Calculated properties

With r²SCAN+U, we obtain for BaCo2O4 (P212121) a net spin moment of 0.0 μB per atom.